Computed values

When an ordered monolayer of the aminosilane C10H17NSi (O-H* + R-SiMe2(NMe2) → O-SiMe2R* + HNMe2, R = phenyl) on hydroxyl-covered (0001) plane of α-phase Al2O3 with 15.3 × 10¹⁴ bridging OH groups per cm² (packing density 2.04 molecules/nm², 2 per supercell) is calculated with optB88-vdW on rev-vdW-DF2 geometries (remark: not checked against measurements), the average reaction energy per adsorbate (uncoated surface and gas as reference, negative = favourable) is -0.94 eV.
We ran optB88-vdW on rev-vdW-DF2 geometries on an ordered monolayer of the thiol C8H18S (R-SH → RS* + ½ H2, R = octyl) on (111) face of bare copper (packing density 5.21 molecules/nm², 2 per supercell) (remark: not checked against measurements; without the metal adatoms that real thiolates bind) and found that its average reaction energy per adsorbate (uncoated surface and gas as reference, negative = favourable) is -1.94 eV.
When an ordered monolayer of the phosphonic acid C8H19O3P (R-PO(OH)2 → RPO3* + H2, R = octyl) on (110) face of bare tungsten (packing density 4.72 molecules/nm², 1 per supercell) is calculated with r²SCAN+rVV10 on rev-vdW-DF2 geometries (remark: not checked against measurements), the average reaction energy per adsorbate (uncoated surface and gas as reference, negative = favourable) is -4.19 eV and the substrate work function before coating is 5.02 eV.
We ran BEEF-vdW on rev-vdW-DF2 geometries on an ordered monolayer of the thiol C11H24OS (R-SH → RS* + H*, R = 11-hydroxyundecyl, H* on a surface anion) on bare m-HfO2(-111) surface (packing density 4.58 molecules/nm², 2 per supercell) (remark: not checked against measurements; protons moved, so the layer isn't quite the equation's product) and found that its average reaction energy per adsorbate (uncoated surface and gas as reference, negative = favourable) is -1.33 eV.